Computed values

Task: estimate the r2SCAN+rVV10 result for PdBi₈O₈Br₁₂ in C2/m.
Answer: cell volume per atom 22.1 Å³ per atom

Q: What does r2SCAN+rVV10 give for Y₄K₃Te₈ in C2/m?
A: The total magnetic moment per atom is 0.00 Bohr magnetons per atom.

Task: estimate the r2SCAN+rVV10 result for Y₂CClF in R3m.
Answer: cell volume per atom 18.1 Å³ per atom

Q: What does r2SCAN+rVV10 give for VO₂F in P2/c?
A: The formation energy per atom is -2.64 eV atom⁻¹.

Task: estimate the r2SCAN+rVV10 result for the (041) ZnYKTe₃ surface in Cmcm.
Answer: surface energy σ 0.39 J/m^2

Q: What does DFT-r2SCAN give for HgCu in P4/nmm?
A: The mass density is 13.24 g/cm^3, the formation energy with respect to competing phases is 160 meV per atom, the energy of cohesion is 2.02 eV atom⁻¹ and the Fermi-level density of states is 0.27 per eV per atom.

Task: estimate the r2SCAN+rVV10 result for SnAgCaKO₄ in P2₁/c.
Answer: modulus of rigidity (G) 36 GPa and modulus of elasticity 97 GPa

Q: What does r2SCAN+rVV10 give for the (102) surface of MoS3 in P21/m?
A: The E_vac − EF is 4.61 eV.

Q: What does r2SCAN+U give for MoV₂O₈ in Pmn2₁?
A: The formation energy per atom is -2.10 eV atom⁻¹.

Q: What does DFT-r2SCAN give for MoRbSbO₆ in Ima2?
A: The cell volume per atom is 15.3 Å³ per atom.

Task: estimate the DFT-r2SCAN result for NbTiLaO₆ in P2₁2₁2₁.
Answer: mass density 5.49 g/cm^3, formation energy with respect to competing phases 2 meV per atom and energy of cohesion 6.96 eV atom⁻¹

Task: estimate the DFT-HSE06 result for Zn4Ga3Al5O16 in R32.
Answer: cell volume per atom 9.8 Å³ per atom

Task: estimate the r2SCAN+rVV10 result for Ga₂ZnCl₄ in P2₁/c.
Answer: modulus of rigidity (G) 5 GPa and modulus of elasticity 13 GPa

Q: What does DFT-r2SCAN give for Al₃Pt in Cmcm?
A: The mass density is 6.82 g/cm^3, the formation energy with respect to competing phases is 12 meV per atom, the energy of cohesion is 4.84 eV atom⁻¹ and the Fermi-level density of states is 0.28 per eV per atom.

Task: estimate the DFT-r2SCAN result for the (110) Ba₂₄LiSb₆I₂₉ surface in P1.
Answer: surface energy σ 0.10 J/m^2

Task: estimate the r2SCAN+rVV10 result for GaAlSeS2 in P-3m1.
Answer: formation energy per atom -0.95 eV atom⁻¹

Task: estimate the r2SCAN+rVV10 result for PtAc₂N₃ in Immm.
Answer: theoretical Eg 0.00 eV

Q: What does DFT-r2SCAN give for BiSb2AsO6 in P-1?
A: The weighted surface energy γ̄ (Wulff shape) is 0.18 J/m^2, the Wulff area fraction of the main facet family is 42 %, the Wulff shape flatness is 2.45, the crystal elongation from the Wulff construction is 2.23 and the 5 nm particle formation energy is -1.314 eV atom⁻¹.

Task: estimate the HSE06+D3 result for Cd₄Te₂SeS in I4̄.
Answer: cell volume per atom 29.5 Å³ per atom

Task: estimate the RPBE result for Zn₃Ni₂La in P6/mmm (remark: −0.49 eV and −0.28 eV on other faces).
Answer: H adsorption energy (RPBE) -0.48 eV

Task: estimate the r2SCAN, Reuss's bound at 300 K result for TiGeO4 in P2/c.
Answer: BR (300 K, r2SCAN) 238.7 GPa

Q: What does DFT-r2SCAN give for V₇TiC₈ in Fm3̄m?
A: The total magnetic moment per atom is 0.00 Bohr magnetons per atom.

Task: estimate the r2SCAN+rVV10 result for 2H-VTe2 in P63/mmc.
Answer: barrier height for layer gliding 2.02 meV/Å² and sliding energy barrier (higher value if there are two interlayer gaps) 2.02 meV/Å²

Q: What does r2SCAN+rVV10 give for Ba2CuSi3 in P6/mmm?
A: The mass density is 4.70 g/cm^3, the formation energy with respect to competing phases is -61 meV per atom, the energy of cohesion is 4.35 eV atom⁻¹ and the Fermi-level density of states is 0.26 per eV per atom.